{"compound": "amorphous InGaZnO₄ generated with a cooling rate of 3 K/ps", "system": "Ga atom (with a share of the trapped electrons; neighbours O at 1.87, 1.87 and 1.92 Å; nearest metal In at 2.61 Å; 1.47 Å from the defect) at an O vacancy (charge 0; the missing O was bonded to 1 In, 1 Ga and 1 Zn; nearest metals Ga at 1.5 Å, Zn at 1.8 Å, In at 1.8 Å, In at 3.4 Å and Zn at 3.4 Å)", "method": "r²SCAN", "remark": "such values missed their lab check; a learned potential made the glass", "quadrupole coupling C_Q of ⁷¹Ga [MHz]": -20.3, "field-gradient asymmetry η": 0.18}